DFT results

HISS run on missing O atom with F added, near the boundary of amorphous Al2O3 on amorphous SiO2, in the amorphous Al2O3, 2.1 Å away from interface 1 (remark: one site in one model; a metastable level in HSE06; the glass itself may hold the carrier; the same calculation in HSE06 missed its lab check) finished: (+1/0) charge transition level above the a-Al2O3 VBM = 5.80 eV